First-principles data

According to RPBE, Al1 Hf3 (0001) (space group P63/mmc) has an adsorption energy of CO by RPBE of -2.194 eV.
According to HSE06 with spin-orbit coupling, Sr5Bi3N (space group I4/mcm) has a band gap with spin-orbit coupling in HSE06 of 0.84 eV, a spin splitting at the valence edge in HSE06 of 0.000 meV, a linear coefficient of the valence edge's spin splitting in HSE06 of 0.00 eV Å, a share of Rashba's pattern in the valence edge's spins in HSE06 of 0.00 %, a spin splitting at the conduction edge in HSE06 of 0.000 meV and a linear coefficient of the conduction edge's spin splitting in HSE06 of 0.00 eV Å.
At the r2SCAN+rVV10 level, In15 Mn1 S8 Se16 (space group P1) (remark: the magnetic order is undecided) shows a net moment of 0.10 μB per atom.
At the DFT (r2SCAN) level, Ca1 Ge1 Mg3 N4 (space group Cm) shows a volume of 12.8 Å³ per atom.
At the DFT (r2SCAN) level, Al1 Mn2 Rh3 (space group Cmmm) shows a net moment of 0.00 μB per atom.
According to RPBE, Ni1 Si1 V1 (210) (space group Pnma) has an adsorption energy of H by RPBE of -0.65 eV, an adsorption energy of N by RPBE of -0.98 eV and an adsorption energy of H less that of N by RPBE of 0.33 eV.
According to DFT (r2SCAN), ordered Mg0.2Zn0.8O (space group Cmc21) has a volume of 11.8 Å³ per atom.
At the DFT (r2SCAN) level, Sc2WC2 (space group C2/c) shows a shear modulus of 113 GPa and a Young's modulus of 275 GPa.
According to DFT (r2SCAN), Hf6 N1 Zr3 (041) (space group Cmc21) has a surface energy of 2.05 J/m².
According to r2SCAN+rVV10, Cu1 Rh2 Ti1 (210) (space group Fm-3m) has a surface energy of 2.57 J/m².
According to DFT (r2SCAN), Cr5 Cs1 S8 (20-1) (space group C2/m) has an adsorption energy of whole H2 in r2SCAN of -0.12 eV.
According to DFT (r2SCAN), Gd1 Ni1 Si2 (131) (space group Cmcm) has a surface energy of 1.44 J/m².
At the the study of adsorption in HSE06+D4 (starting from r2SCAN+rVV10's structures) level, the (100) surface of Ag2GeS3 (space group Cmc21) shows an adsorption energy of H by HSE06+D4 of 1.32 eV.
At the DFT (r2SCAN) level, Ni2 Si2 Tb1 (103) (space group I4/mmm) (without spin polarization) shows a surface energy of 1.59 J/m².
At the r2SCAN+rVV10 level, Al1 Se1 (space group R3m) shows an elongation of the equilibrium shape of 1 and a share of the equilibrium shape on its main form of face of 76 %.
At the DFT-PBEsol level, Ba4 Bi1 In1 O8 (space group Cmmm) shows an energy of formation of -2.21 eV per atom.